Calculated properties

When the C11b WSi₂(110)/TaN(111)/C11b WSi₂(110) junction with 7 atomic layers of N-terminated rock-salt TaN (layers given from bottom to top, coincidence supercell of 3:7:3 surface cells, strain ≤ 3.4%, close-packed directions rotated by 19° then 19° from one crystal to the next) is calculated with r²SCAN (remark: an idealized interface; a layer is distorted or partly rebuilt; a lower structure may exist), the layer spacing where the lower WSi₂ slab meets TaN is 1.67 Å, the shortest Si-N contact at the bottom TaN-on-WSi₂ interface is 1.84 Å, the shortest Si-Ta contact at the bottom TaN-on-WSi₂ interface is 3.14 Å, the shortest W-N contact at the bottom TaN-on-WSi₂ interface is 2.09 Å and the shortest W-Ta contact at the bottom TaN-on-WSi₂ interface is 2.90 Å.
We ran r²SCAN on the molybdenum–aluminum interface formed by joining the bcc Mo(110) and fcc Al(111) surfaces (listed from the bottom up, strained by up to 1.7%, each crystal's close-packed rows turned from the last one's by 12°) (remark: an idealized interface) and found that its interface distance d_int between the bottom Mo and top Al slabs is 2.16 Å and its minimum Mo-Al distance between the bottom Mo layer and the top Al layer is 2.61 Å.
When the bcc Mo(110) / Ir2Si-terminated MnP-type IrSi(101) junction (stacking listed from the bottom, 15:4 coincidence supercell, up to 2.7% strain, close-packed rows aligned) is calculated with r²SCAN (remark: an idealized interface; a lower structure may exist), the interlayer spacing between the lower Mo and the upper IrSi is 2.32 Å, the nearest-neighbor Mo-Si separation between the lower Mo and the upper IrSi is 2.56 Å and the nearest-neighbor Mo-Ir separation between the lower Mo and the upper IrSi is 2.54 Å.
We ran r²SCAN on the Si-terminated fluorite NiSi2(111) / 4 atomic planes of bcc Ta(110) / Si-terminated fluorite NiSi2(111) junction (stack listed bottom to top, 5:8:5 surface unit cells, maximum strain 1.2%, twist between close-packed rows of successive crystals 25° then 25°, leads aligned) (remark: an idealized interface) and found that its interlayer spacing (between the Ta and the upper NiSi2) is 2.08 Å, its minimum interatomic distance d_min(Ta–Si) between Ta and the upper NiSi₂ slab is 2.47 Å and its minimum interatomic distance d_min(Ta–Ni) between Ta and the upper NiSi₂ slab is 2.97 Å.
We ran r²SCAN on a rock-salt TaC(001) barrier layer of 4 atomic planes between fcc Rh(111) leads (stack listed bottom to top, 5:3:5 surface unit cells, maximum strain 2.9%, twist between close-packed rows of successive crystals 14° then 14°, leads aligned) (remark: an idealized interface) and found that its d_int (lower Rh to TaC) is 2.22 Å, its shortest Rh-C contact at the bottom TaC-on-Rh interface is 2.07 Å and its shortest Rh-Ta contact at the bottom TaC-on-Rh interface is 2.57 Å.
We ran r²SCAN on the Al-terminated θ-CuAl2(110) / 7 atomic planes of Ti-terminated rock-salt TiN(111) / Al-terminated θ-CuAl2(110) junction (layers given from bottom to top, coincidence supercell of 7:19:7 surface cells, strain ≤ 1.8%, close-packed directions rotated by 10° then 10° from one crystal to the next) (remark: an idealized interface) and found that its layer spacing where the lower CuAl₂ slab meets TiN is 2.11 Å, its shortest Al-N contact at the bottom TiN-on-CuAl₂ interface is 3.30 Å, its shortest Al-Ti contact at the bottom TiN-on-CuAl₂ interface is 2.56 Å, its shortest Cu-N contact at the bottom TiN-on-CuAl₂ interface is 3.34 Å and its shortest Cu-Ti contact at the bottom TiN-on-CuAl₂ interface is 2.49 Å.
We ran r²SCAN on the bcc Mo(110) / 9 atomic planes of O-terminated monoclinic MoO2(010) / bcc Mo(110) junction (layers given from bottom to top, coincidence supercell of 12:3:12 surface cells, strain ≤ 2.8%, close-packed directions rotated by 12° then 12° from one crystal to the next) (remark: an idealized interface; a layer is distorted or partly rebuilt; a lower structure may exist) and found that its d_int (lower Mo to MoO₂) is 1.39 Å, its shortest Mo-O contact at the bottom MoO₂-on-Mo interface is 1.98 Å and its shortest Mo-Mo distance (between the lower Mo and the MoO2) is 2.60 Å.
When the L12 Al3Sc(111) / 11 atomic planes of Ta-terminated rock-salt TaN(111) / L12 Al3Sc(111) junction (lowest layer named first, shared in-plane supercell holding 4:13:4 surface cells, peak strain 2.1%, angle between close-packed rows across the lower interface 14°, across the upper 14°, metal on the two sides in twinned orientations) is calculated with r²SCAN (remark: an idealized interface), the interface distance d_int between TaN and the top Al₃Sc is 2.40 Å, the shortest N-Al distance across the top TaN/Al₃Sc interface is 3.58 Å, the shortest N-Sc distance across the top TaN/Al₃Sc interface is 3.78 Å, the shortest Ta-Al distance across the top TaN/Al₃Sc interface is 2.65 Å and the shortest Ta-Sc distance across the top TaN/Al₃Sc interface is 2.85 Å.
We ran r2SCAN+rVV10 on the fcc Cu(111) / one sheet of graphene / fcc Cu(111) junction (listed from the bottom up, strained by up to 1.3%, close-packed rows parallel, the two leads aligned, taking the sheet's zigzag rows) (remark: an idealized interface) and found that its interlayer spacing (between the graphene and the upper Cu) is 3.23 Å and its shortest C-Cu distance (between the graphene and the upper Cu) is 3.23 Å.
When the fcc Cu(001) / Al-terminated CsCl-type NiAl(001) junction (stack order bottom → top, 5:4 coincidence-lattice match, strained by at most 0.7%, twist angle 27° between consecutive crystals' close-packed rows) is calculated with r²SCAN (remark: an idealized interface), the interlayer spacing between the lower Cu and the upper NiAl is 2.06 Å, the nearest-neighbor Cu-Al separation between the lower Cu and the upper NiAl is 2.40 Å and the nearest-neighbor Cu-Ni separation between the lower Cu and the upper NiAl is 3.21 Å.
We ran r²SCAN on the junction of 2 hcp Ti(0001) monolayers sandwiched between bcc W(110) electrodes (listed bottom to top, 15:14:15 surface-cell match, strain ≤ 1.3%, close-packed rows parallel) (remark: an idealized interface; a layer is distorted or partly rebuilt) and found that its out-of-plane separation Δz between adjacent Ti and upper W layers is 2.26 Å and its shortest Ti–W bond length at the upper Ti/W interface is 2.66 Å.
We ran r²SCAN on the HCP Ru (0001)/rock-salt HfN (001) (4 atomic planes)/HCP Ru (0001) stack (layers given from bottom to top, coincidence supercell of 5:3:5 surface cells, strain ≤ 2.3%, close-packed directions rotated by 14° then 14° from one crystal to the next) (remark: an idealized interface) and found that its d_int (lower Ru to HfN) is 2.50 Å, its shortest Ru-N contact at the bottom HfN-on-Ru interface is 2.40 Å and its shortest Ru-Hf contact at the bottom HfN-on-Ru interface is 2.56 Å.
When the bcc W(110) / 7 atomic planes of N-terminated rock-salt TiN(111) / fcc Cu(111) junction (layers given from bottom to top, coincidence supercell of 10:9:12 surface cells, strain ≤ 2.2%, close-packed directions rotated by 0° then 29° from one crystal to the next) is calculated with r²SCAN (remark: an idealized interface), the interface spacing between TiN and the top Cu is 1.77 Å, the smallest nitrogen-copper distance between the TiN and the upper Cu is 1.94 Å and the smallest titanium-copper distance between the TiN and the upper Cu is 2.79 Å.
We ran r²SCAN on the hcp Ru(0001) / Pd3Si-terminated Fe2P-type Pd2Si(0001) junction (stack order bottom → top, 16:3 coincidence-lattice match, strained by at most 1.8%, twist angle 21° between consecutive crystals' close-packed rows) (remark: an idealized interface) and found that its interlayer spacing between the lower Ru and the upper Pd₂Si is 2.20 Å, its nearest-neighbor Ru-Si separation between the lower Ru and the upper Pd₂Si is 2.33 Å and its nearest-neighbor Ru-Pd separation between the lower Ru and the upper Pd₂Si is 2.64 Å.
We ran r²SCAN on the fcc-Ir(111)/C40-TaSi₂(0001) interface (stacking listed from the bottom, 3:1 coincidence supercell, up to 0.7% strain, close-packed rows aligned) (remark: an idealized interface) and found that its interlayer spacing between the lower Ir and the upper TaSi₂ is 2.11 Å, its nearest-neighbor Ir-Si separation between the lower Ir and the upper TaSi₂ is 2.36 Å and its nearest-neighbor Ir-Ta separation between the lower Ir and the upper TaSi₂ is 2.67 Å.
We ran r²SCAN on the C54 TiSi2(001) / 4 atomic planes of W2N (fcc metal with ordered N in half of its octahedral holes)(001) / C54 TiSi2(001) junction (stack order bottom-up, domain matching of 7:8:7 surface cells, strains within 2.5%, in-plane rotations of close-packed directions of 14° and 14° across successive interfaces, axis convention a < b < c) (remark: an idealized interface; a layer is distorted or partly rebuilt) and found that its interface distance d_int between W₂N and the top TiSi₂ is 2.26 Å, its shortest N-Si distance across the top W₂N/TiSi₂ interface is 2.77 Å, its shortest N-Ti distance across the top W₂N/TiSi₂ interface is 2.22 Å, its shortest W-Si distance across the top W₂N/TiSi₂ interface is 2.42 Å and its shortest W-Ti distance across the top W₂N/TiSi₂ interface is 2.61 Å.